Computed values

trigonal ordered Mg2Ge0.5Si0.5O4 in P3m1, No. 156 | SevenNet-l3i5 (machine-learned potential) | elastic modulus C44 64.58 GPa
MoSi2-type Au2Al | DFT-PBEsol | a 3.330 Å | unit cell dimension c 8.724 Å | density ρ 14.45 g/cm³ | nearest-neighbor distance averaged over all atoms 2.724 Å | distance from aluminum to the closest atom in its first coordination shell 2.724 Å | largest Al–ligand distance in the first coordination shell 3.330 Å
tetragonal ZrNiSi2 in P4/mmm, No. 123, lattice parameters set to TiNiSi2 values | WC | density of states within about 0.2 eV of the Fermi energy 0.396 states/eV per atom | mean carrier speed at the Fermi energy 5.144 10⁵ m/s | maximum local spin moment 0.000 μB
cubic Ba2ZrSnO6 in Fm-3m, No. 225, under 2 GPa | DFT-PBEsol | cell volume per atom 14.1 Å^3/atom